Calculated properties

| Formula | System | Functional | Remark | Bond length d(Cl-Sb) [Å] | Height z (z = 0 at the top heavy atom of the adsorbate-free surface) [Å] |
|---|---|---|---|---|---|
| adsorbate-free Cu (111) facet | Cl atom (bonded to Sb) of intact adsorbed SbCl3, coverage 1.14 per nm² | r2SCAN+rVV10 | at best metastable, as a reacted form is lower | 2.40 | 4.8 |